Compound, Case, Method, Remark, "E_a(molecular desorption, 250 °C) in the Arrhenius rate law [eV]", "150 °C rate constant for desorption as the intact molecule, as log10(k/s⁻¹)", "250 °C rate constant for desorption as the intact molecule, as log10(k/s⁻¹)", "350 °C rate constant for desorption as the intact molecule, as log10(k/s⁻¹)"
a-SiO2 slab with 4.1 surface OH per nm², "trimethylindium adsorbed on a full inhibitor layer of (dimethylamino)trimethylsilane (bound by SiMe3(NMe2) + H* → SiC3H9* + C2H7N; 2.8 per nm²), surface cell area 1.45 nm²", transition-state theory on optB88-vdW//r2SCAN+rVV10, not checked against measurements; one patch of a glass that a learned potential made; the slab has a lower form; with estimated vibrations, 0.62, 8.9, 10.3, 11.3